When ordered Hg0.5Zn0.5S0.5Se0.5 (R3m) (+3% biaxial strain in the (0001) plane, other dimensions held) is calculated with PBE0, the calculated bandgap energy is 1.4 eV.